{"compound": "Sn₂BiSb₃Te₈", "space_group": "Cm", "system": "neutral Va_Sb (site 2 of 3), 42-atom cell", "method": "HSE06", "computed widest gap near the Fermi level [eV]": 0.447, "computed gap between filled and empty levels [eV]": 0.000}